First-principles data

Formula	Functional	Breaking Al-F bond distance at the TS [Å]	TS imaginary mode frequency with a frozen slab (absolute value) [1/cm]	net atomic Bader charges summed over the adsorbate in the transition state [e]	Zero-point energy correction to the forward activation energy [eV]
dissociation of adsorbed AlF into adsorbed Al and F on the Al-terminated NiAl(100) surface	rev-vdW-DF2	3.09	70	-0.83	-0.02